Calculated properties

hexagonal Al1 B4 C4 Li1 (space group P6_3mc) was studied in a learned potential, on a structure that the potential relaxed and DFT didn't, where its volume after relaxation with a machine-learning interatomic potential instead of DFT equals 9.18 Å³/atom, its formation energy from a machine-learning potential on its own relaxed structure without DFT relaxation equals -0.192 eV per atom and its ML-potential decomposition energy (negative if stable, structure relaxed by the potential and not by DFT) equals 53 meV atom⁻¹.
orthorhombic B1 Co2 Ni1 (space group Pnma) was studied in a learned potential, on a structure that the potential relaxed and DFT didn't, where its volume after relaxation with a machine-learning interatomic potential instead of DFT equals 9.28 Å³/atom, its formation energy from a machine-learning potential on its own relaxed structure without DFT relaxation equals -0.169 eV per atom and its ML-potential decomposition energy (negative if stable, structure relaxed by the potential and not by DFT) equals 36 meV atom⁻¹.
rhombohedral Al6 Ta7 (space group R-3m) was studied in a learned potential, on a structure that the potential relaxed and DFT didn't, where its volume after relaxation with a machine-learning interatomic potential instead of DFT equals 16.45 Å³/atom, its formation energy from a machine-learning potential on its own relaxed structure without DFT relaxation equals -0.226 eV per atom and its ML-potential decomposition energy (negative if stable, structure relaxed by the potential and not by DFT) equals 67 meV atom⁻¹.
monoclinic H2 O2 Pt1 (space group P2_1/c) was studied in a learned potential, on a structure that the potential relaxed and DFT didn't, where its volume after relaxation with a machine-learning interatomic potential instead of DFT equals 9.34 Å³/atom, its formation energy from a machine-learning potential on its own relaxed structure without DFT relaxation equals -0.748 eV per atom and its ML-potential decomposition energy (negative if stable, structure relaxed by the potential and not by DFT) equals 100 meV atom⁻¹. In the lab, H2 O2 Pt1 (phase not stated) shows a formation enthalpy of -84.1 kcal/mol (298 K).